DFT results

HSE06 gives Cu2AgAuGa4O8 (C2/m) a ΔE_mix vs. R-3m AgAu3Ga4O8 and R-3m Cu3AgGa4O8 of 0.760 meV per atom.